DFT (PBE) run on Co3Pr2Si5 [Ibam, #72] finished: shear modulus = 60.9 GPa, Young's modulus = 159 GPa
DFT (PBE) run on Mn5Si3-type Zr5Si3 [P63/mcm] finished: shear modulus = 82 GPa, Young's modulus = 203 GPa; vs measured: Young's modulus = 220 GPa
DFT (PBE) run on Sn2Nb3Ti3 [C222_1, #20] finished: shear modulus = 29 GPa, Young's modulus = 82 GPa
DFT (PBE) run on ε-Ti2N finished: shear modulus = 117.9 GPa, Young's modulus = 296 GPa
r2SCAN+rVV10 run on KAlC2O6 [R-3, #148] finished: shear modulus = 41 GPa, Young's modulus = 104 GPa
r2SCAN+rVV10 run on Ta2CaRb2O7 [I4/mmm, #139] finished: shear modulus = 54 GPa, Young's modulus = 139 GPa
DFT (r2SCAN) run on V3B2P2 [P6_3/mmc, #194], non-spin-polarized finished: shear modulus = 180 GPa, Young's modulus = 426 GPa
DFT (PBE) run on cubic Heusler InPt2Lu finished: shear modulus = 28.8 GPa, Young's modulus = 80 GPa